Computed values

According to DFT (r2SCAN), Li2Mg2TlGaO6 (C2, No. 5) ((001) plane strained biaxially by +1.5%) has a low-frequency dielectric constant of 22.2.